With PBEsol, we obtain for Ni substituting for Li (site 2 of 2) in Li3AlGa2O6 (C2/m) (1 in 12) a total magnetization of the cell of 1.002 Bohr magnetons and a largest atomic spin magnetic moment of 0.898 Bohr magnetons.
Calculations on a Fe-on-Al substitution (FeAl) in chalcopyrite silver aluminum selenide (1-in-8 replacement) with PBEsol yield a calculated largest energy gap near the Fermi level of 0.243 eV and a calculated electronic gap between occupied and empty levels of 0.243 eV. Measurements on undoped AgAlSe2 (chalcopyrite, I-42d) find a band gap of 2.55 eV.
Calculations on the GaAgSc(11-20) surface (P63/mmc) (d_slab = 4.4 Å) with r²SCAN yield a density of states within about 0.2 eV of the Fermi energy of 0.741 states/eV per atom.
Calculations on a neutral Bi-on-Sr antisite in Sr2Bi2O2Te3 (C2/m) (27-atom cell, from the pure elements) with BEEF-vdW (remark: doubtful: it includes the strain energy of another functional's geometry) yield an E_form of 4.58 eV.
With PBEsol, we obtain for Li4CdN2 (C2/m) a volume of 10.9 Å3/atom.
With r²SCAN, we obtain for a two-dimensional crystal of Mo3NbS4Se4 (Cm) (1L) (remark: doubtful: it includes the strain energy of another functional's geometry) an E_f of -0.91 eV atom⁻¹.
Calculations on Au6HfMg5 (C2/m) with r²SCAN yield a shortest interatomic distance of 2.826 Å.
With r²SCAN+D3(BJ), we obtain for a Ta-on-Mo substitution (TaMo) in MoSnO4 (I41md) (1-in-4 replacement) (remark: not the ground state; doubtful: it includes the strain energy of another functional's geometry) a ΔE_sub of -3.09 eV.
Calculations on Cu2In3TlCl4Br4 (Amm2) with OFR2 yield a density of states within about 0.4 eV of the Fermi energy of 0.460 states/eV per atom.
Calculations on Bi substituting for Ta in TiTaMoRu (F-43m) (1 in 8) with r²SCAN yield a ΔE_sub of 2.28 eV.
Calculations on a neutral vacancy on the P sublattice (VP) in GaBNP (Pmc21) (32-atom supercell, elemental reference states) with LDA (remark: doubtful: it includes the strain energy of another functional's geometry) yield an E_form of 3.23 eV.
Calculations on a neutral Pt antisite on the Sb site (PtSb) in Pt5SrSb (P-1) (supercell size: 42 atoms) with r²SCAN yield an average outward relaxation of the first-neighbor shell around the defect of 0.042 Å and a greatest distance moved by any host atom of 0.085 Å.